DFT results

1. Ru(10-10) surface carrying 6.5 adsorbed oxygen atoms per nm², with no termination before adsorption, surface unit cell of 0.92 nm²: r2SCAN+rVV10 (remark: from a provisional projection; r2SCAN+rVV10's magnetism here may be an artefact) ICOHP_avg,before of retained Ru–Ru back bonds for surface Ru that ends up bonded to 1 added O -1.59 eV, average back-bond ICOHP to Ru after surface modification (unbroken bonds, surface Ru with 1 added O) -1.46 eV